formula & space group & case & functional & remark & result \\
\hline
In-Ga-Zn oxide (amorphous, 1:4:1 metal atomic ratio) & - & Ga atom (bonded to 5 O at 1.86 to 2.00 Å), melt-quench model no. 3, without defects & HSE06 on r²SCAN geometries & such values missed their lab check; a learned potential made the glass & quadrupole coupling C_Q of ⁷¹Ga 11.1 MHz \\
MoOBr$_{2}$(ads) → MoOBr(ads) + Br(ads) on Mo$_{3}$Si(110) (Si termination, O precoverage 11.8 nm⁻²) & - & 1.35 nm² surface supercell & rev-vdW-DF2 & this method missed its lab check on clean surfaces' barriers; the layer has a lower arrangement that the search missed; the saddle has no imaginary mode on a rigid slab; the surface itself rearranges; the layer rearranges into a higher form than its reference, and a lower one may exist & energy of the transition state less that on the clean surface, both relative to the gas 1.66 eV \\
aluminum nitride (AlN) & - & Hf–vacancy defect pair (HfAl–VAl), charge -2, atom: Hf with 5 N at 1.93 to 2.49 Å, part of the defect & HSE06 ΔSCF on r²SCAN geometries & such values missed their lab check, which had only other elements; the frozen core may make Hf's shifts 10 to 20% too large & core-level Hf 4f binding-energy shift (relative to Hf on Al's site at charge +1) -1.79 eV \\
beta-gallium oxide & - & Be–Fe defect pair (BeGa–FeGa), charge -1, spin 5/2, on the Ga site with 4 O at a mean 1.84 Å and the Ga site with 6 O at a mean 2.00 Å, about C1 symmetry, nucleus: Fe with 6 O at 1.91 to 2.26 Å, part of the defect and with the most spin & HSE & transition-metal guests' couplings missed their lab check; the orbital term is left out, and may be large & isotropic ⁵⁷Fe hyperfine coupling a -20.5 MHz; axial ⁵⁷Fe hyperfine coupling b (A∥ = a + 2b) 0.11 MHz \\
bare Ta(110) & - & ordered monolayer of the thiol C18H38S (R-SH → RS* + ½ H2, R = octadecyl), 4.35 molecules per nm², 1 per cell & r²SCAN+rVV10 on rev-vdW-DF2 geometries & not checked against measurements & reaction energy per molecule (from the uncoated surface and the gas, negative if favourable) -4.50 eV; work function of the uncoated surface 5.00 eV \\
monoclinic hafnium oxide & P2$_{1}$/c & Al–Zr defect pair (AlHf–ZrHf), charge 0, spin 1/2, about C1 symmetry, nucleus: O with 1 Al at 1.85 Å and 2 Hf at 2.04 to 2.13 Å, 2.65 Å from the atom with the most spin & HSE & a lower, rearranged state exists & isotropic ¹⁷O hyperfine coupling a -7.06 MHz; axial ¹⁷O hyperfine coupling b (A∥ = a + 2b) -6.12 MHz; quadrupole coupling eQVzz/h of ¹⁷O -1.12 MHz; field-gradient asymmetry η 0.44; net spin on the atom (in its Voronoi cell) 0.033 electrons; net s spin on the atom (in its PAW sphere) 0.001 electrons \\
niobium trialuminide (NbAl$_{3}$) & I4/mmm & vacancy-assisted Bi migration, Al-substitutional, in a pair with V_Al, rich limits at Δμ$_{i}$ = 0 or zero vacancy formation energy, whichever is reached first, without other compounds & optB86b-vdW on r²SCAN geometries & the same calculation in r2SCAN missed its lab check; diffusion in real samples may be far faster & activation energy of diffusion with equilibrium vacancies (Nb-rich) 1.80 eV; activation energy of diffusion with equilibrium vacancies (Al-rich) 2.36 eV \\
zinc-blende ZnS(110), with one H2S for each top Zn, a third of them split into SH and H & - & surface Zn atom (bonded to 3 S, and to O of the adsorbate; 2.2 Å below the adsorbate-free surface's top heavy atom) beside reacted O3 (split into HO2 (with H from the slab, on S) and HOS (with SH from the slab, on Zn)), coverage 0.82 per nm² & r²SCAN ΔSCF on r²SCAN+rVV10 geometries & its lab check passed, but had no case like this; the surface is metastable, as it has a lower form; its calibration, in a metal, may not carry over; other products may be lower & core-level Zn 2p3/2 binding energy (from the vacuum level of the adsorbate-free surface, calibrated to one measured line) 1026.95 eV \\
InGaZnO$_{4}$ (amorphous) & - & O atom (bonded to 2 In and 2 Zn; 2.81 Å from the defect) at an O vacancy with one H 3.4 Å away (charge -1; as H on metal; the missing O was bonded to 3 In and 1 Ga; the metals nearest to the vacant site are Ga at 1.5 Å, Zn at 1.9 Å, Ga at 2.2 Å, Zn at 3.2 Å and Ga at 3.3 Å) & r²SCAN & such values missed their lab check; a learned potential made the glass; metals trap two of the electrons, and in HSE06 such forms are almost never as stable as charge +1 & quadrupole coupling C_Q of ¹⁷O 3.92 MHz; field-gradient asymmetry η 0.45 \\
SnSSe/ZrS$_{2}$ van der Waals bilayer in AbC CbA stacking, upper SnSSe layer with S facing ZrS$_{2}$, Se facing vacuum and Sn in between & - & atomic planes listed from the bottom, A/B/C for anions, layers strained to share one in-plane unit cell & r²SCAN+rVV10 & not checked against measurements & energy relative to AbC AcB stacking 74.19 meV per unit cell; interlayer spacing between the facing atomic planes 3.658 Å; electrostatic potential step (vacuum above minus below) 380.7 mV \\
clean Cu(111) surface & - & intact adsorbed ZnEt2, θ = 0.67 nm⁻² & r²SCAN on r²SCAN+rVV10 geometries & at best metastable, as a reacted form is lower & work function with the adsorbate 4.51 eV \\
quartz (silica) & P3$_{2}$21 & Hf–Hf defect pair (HfSi–HfSi), charge +1, spin 1/2, about C1 symmetry, nucleus: O with 1 Si at 1.62 Å and 1 Hf at 1.93 Å, 2.47 Å from the atom with the most spin & PBEsol on HSE06 geometries & - & isotropic ¹⁷O hyperfine coupling a -16.9 MHz; axial ¹⁷O hyperfine coupling b (A∥ = a + 2b) -20.5 MHz; quadrupole coupling eQVzz/h of ¹⁷O -2.18 MHz; net spin on the atom (in its Voronoi cell) 0.127 electrons \\